- rutile GeO2 (P42/mnm), Ba on Ge's site: DD-RSH-CAM nearest-neighbour Ba–O distance, charge state -2 2.25 Å, displacement of Ba from the lattice site in charge state -2 0.37 Å
- Aurivillius-phase SrBi2Ta2O9 (Cmc21), Ba on Bi's site: DFT-HSE06 nearest-neighbour Ba–O distance, charge state +3 2.61 Å, displacement of Ba from the lattice site in charge state +3 0.93 Å, nearest-neighbour Ba–O distance, charge state +2 2.68 Å, displacement of Ba from the lattice site in charge state +2 0.87 Å, nearest-neighbour Ba–O distance, charge state -1 2.62 Å, displacement of Ba from the lattice site in charge state -1 0.58 Å